DFT results

Q: What does r²SCAN give for CaIrIn4 in Pmma?
A: The shear modulus is 40.4 GPa and the Young's modulus is 102 GPa.

Q: What does r²SCAN give for cubic LuC in Pm-3m, no. 221?
A: The shear modulus is 37 GPa and the Young's modulus is 98 GPa.